formula & space group & system & functional & result \\
\hline
InAuCuSb & #156 & - & DFT-PBE & average DOS within approximately ±0.2 eV of the Fermi level 0.333 states/eV per atom; average Fermi velocity 9.529 10⁵ m/s \\
TlIn & #166 & Cd_Tl, 6.25% Cd & DFT-PBE & average DOS within approximately ±0.4 eV of the Fermi level 0.667 states/eV per atom \\
(110)-oriented NaCl-type TlI surface & - & 15.1 Å film & DFT-PBE & surface energy σ 0.1 J m⁻² \\
LuAuSn & - & slab model of the (110) surface, about 7 Å thick & DFT-PBE & vacuum work function 4.2 eV \\